Compound & Space group & Case & Functional & Remark & Result \\
\hline
SnCdSeTe & Pm, #6 & fixed SnGeSeTe cell & DFT-r2SCAN & - & density of states within about 0.2 eV of the Fermi energy 0.198 states/eV per atom \\
silicon carbide & R3m, #160 & - & DFT-PBEsol & - & density of states within about 0.2 eV of the Fermi energy 0.122 states/eV per atom \\
MoVS4 & P-6m2, #187 & under biaxial strain of -2.4% in the (0001) plane & PBE+D3(BJ) & - & density of states within about 0.2 eV of the Fermi energy 0.358 states/eV per atom; spin polarization near the Fermi level -19.58 %; maximum local spin moment 0.475 μB; strain energy 15.91 meV per atom; mean in-plane stress σ_∥ (positive = tensile) -6.475 GPa \\
Sc3AuN & Pm-3m & - & DFT-PBE & - & density of states within about 0.2 eV of the Fermi energy 1.290 states/eV per atom \\
MoAg & P-6m2, #187 & - & TPSS & - & density of states within about 0.2 eV of the Fermi energy 0.724 states/eV per atom; avg. Fermi velocity v_F 6.018 10⁵ m/s \\
PbGe2SnTe5 & P3m1, #156 & - & revPBE & doubtful & density of states within about 0.2 eV of the Fermi energy 0.471 states/eV per atom \\
BaNb3O6 & R3m, #160 & +1% [0001] uniaxial strain & DFT-PBE & - & density of states within about 0.2 eV of the Fermi energy 0.357 states/eV per atom \\
AuHg3 & Pm-3m, #221 & - & rSCAN & - & density of states within about 0.2 eV of the Fermi energy 0.351 states/eV per atom \\